Calculated properties

## Si2CGe (P3m1), neutral Vac_Ge center, +2% biaxial strain in the (0001) plane of the ordered structure, 36-atom supercell
rVV10 results
DOS near EF (about ±0.4 eV): 0.213 states/eV per atom

## SiO2 (P21)
PBE0@PBE results
theoretical band gap: 8.03 eV
measured: SiO2 (phase not stated): band gap 8.8 eV

## MgAu2Al (P63/mmc), (10-10) surface, 11.5 Å film
MACE-MPA-0 (machine-learned potential) results
surface energy σ: 1.14 J m⁻²

## ordered In0.25Ga0.75P0.5As0.5 (Fmm2)
PBE+D4 results
enthalpy of mixing ΔH_mix from the P-4m2 end members In2PAs and Ga2PAs: 13.71 meV atom⁻¹